Computed values

- orthorhombic Ba2BiSb2 [Immm], r2SCAN structure, axes a < b < c: DFT (PBEsol) (remark: without dispersion, so weakly bound layers or chains may lie too far apart) product of bulk resistivity and electron mean free path for current along a, with constant mean free path 36.2 ×10⁻¹⁶ Ω m², ρλ along the b axis at constant λ 13.0 ×10⁻¹⁶ Ω m², ρλ along the c axis at constant λ 176 ×10⁻¹⁶ Ω m², ρλ (constant λ, from direction-averaged σ) 27.2 ×10⁻¹⁶ Ω m²
- L12 trinickel silicide: r²SCAN+SOC (remark: not checked against measurements) product of bulk resistivity and electron mean free path, ρ₀λ, for constant mean free path 24.5 ×10⁻¹⁶ Ω m²